Simulation summary

Crystal & Symmetry & System & observed & Theory & Result \\
\hline
AgMg$_{3}$Te$_{5}$Tl(130) slab & #1 & - & - & r2SCAN+rVV10 & surface formation energy 0.42 J/m2 \\
Ca$_{4}$ClN$_{2}$ & #166 & - & - & r2SCAN+rVV10 & mean surface energy of the equilibrium morphology 0.69 J/m2; flatness of the minimum-surface-energy crystal shape 1.29; elongation of the Wulff polyhedron 1; 5 nm particle formation energy -1.354 eV atom⁻¹ \\
Ca$_{4}$GeSi$_{3}$ & #25 & - & - & DFT-r2SCAN & ΔH$_{f}$ -0.64 eV atom⁻¹ \\
ThSnTe3 & Pnma & interstitial H & - & r2SCAN+rVV10, against HSE06's band edges & donor level below the CBM 1.08 eV; acceptor ionization energy ΔE$_{A}$ from the valence band edge 0.39 eV; deepest defect level measured from the nearest band edge 0.39 eV; defect formation energy of interstitial hydrogen in the +1 charge state for E$_{F}$ at the top of the valence band 1.00 eV \\
NiPd$_{2}$Sn$_{6}$ & #164 & - & - & DFT-r2SCAN & cell volume per atom 21.8 Å³/atom \\
AgAlO$_{4}$Zn$_{2}$ & #121 & - & - & the study of doping limits (r2SCAN, against HSE06's band edges) & CBM energy minus n-type Fermi-level pinning energy 0.23 eV; p-type Fermi-level pinning energy above the valence-band maximum 0.91 eV \\
zinc-blende aluminum phosphide & #216 & - & band gap 2.4 eV (cubic, 298 K) & DFT-r2SCAN & calculated energy band gap 1.93 eV \\
C$_{16}$Ca$_{4}$Mg$_{3}$O$_{48}$OsZn$_{8}$ & #148 & - & - & HSEsol & ΔH$_{f}$ -1.85 eV atom⁻¹ \\